Calculated properties

Ga$_{3}$Al$_{4}$P$_{6}$As in R3m, No. 160 (+1.2% isotropic strain within the (0001) plane) was studied in PBEsol, where its volume per atom equals 21.0 Å3/atom.

Within r²SCAN, CsRbNa$_{2}$Cd$_{2}$O$_{4}$ in C2, No. 5 (+1.2% isotropic strain within the (001) plane) is found to have a volume per atom of 18.8 Å3/atom.